monoclinic TiSn2Si3O12 (space group P2) by PBEsol (remark: doubtful) -> hole mass (harmonic mean over directions) 6.012 m_e
monoclinic SnGeSi4 (space group Cm) by PBEsol (remark: doubtful: the gap is so narrow that the bands may be inverted) -> hole mass (harmonic mean over directions) 0.158 m_e
Pb2SiGeO8 (space group Pm) by LDA (remark: doubtful) -> hole mass (harmonic mean over directions) 3.296 m_e
orthorhombic Ba2YScSe5 (space group Cmc21) by PBEsol -> hole mass (harmonic mean over directions) 0.457 m_e
tetragonal Rb4AlGa3O8 (space group P-4m2) by PBEsol (remark: doubtful) -> hole mass (harmonic mean over directions) 2.485 m_e
monoclinic HfSSe (space group P21/m) by rev-vdW-DF2 -> hole mass (harmonic mean over directions) 0.297 m_e
monoclinic Hf3S5Se (space group Cm) by GLLB-SC -> hole mass (harmonic mean over directions) 0.617 m_e
monoclinic PbCdHgSeTe2 (space group Cm) by PBEsol -> hole mass (harmonic mean over directions) 0.581 m_e
monoclinic AgSbBr4 (space group P2/m) by LDA (remark: doubtful) -> hole mass (harmonic mean over directions) 1.367 m_e
monoclinic HfZrSeS5 (space group Pm) by LDA -> hole mass (harmonic mean over directions) 0.593 m_e
tetragonal LaGe2TaO8 (space group I-4m2) by PBE (remark: doubtful) -> hole mass (harmonic mean over directions) 0.842 m_e
monoclinic ordered Hf0.5Zr0.5Cl4 (space group P2) by PBE (remark: doubtful) -> hole mass (harmonic mean over directions) 2.098 m_e
monoclinic YScTaNbO8 (space group P2) by PBE (remark: doubtful) -> hole mass (harmonic mean over directions) 3.027 m_e
monoclinic BiSbSeTe2 (space group Pm), atomically thin sheet, 2 monolayers by r²SCAN+D3(BJ) (remark: doubtful) -> hole mass (harmonic mean over directions) 1.873 m_e
trigonal SrPb2F6 (space group P-3m1) by GLLB-SC -> hole mass (harmonic mean over directions) 5.561 m_e
triclinic W2MoTeO12 (space group P1) by PBE (remark: doubtful) -> hole mass (harmonic mean over directions) 1.760 m_e